Computed values

| crystal | symmetry | case | functional | lattice parameter a [Å] | unit cell dimension c [Å] | crystal density [g/cm³] | mean nearest-neighbour distance [Å] | shortest Ti–X distance (X in the first shell) [Å] | longest Ti–neighbour distance in the first coordination sphere [Å] | experiment |
|---|---|---|---|---|---|---|---|---|---|---|
| tetragonal titanium aluminide (TiAl) | No. 129 | +1% uniaxial strain along [110] | PBEsol | 2.943 | 7.450 | 3.853 | 2.745 | 2.745 | 2.943 | unstrained TiAl (P4/mmm): density = 3.9 g/cm³ |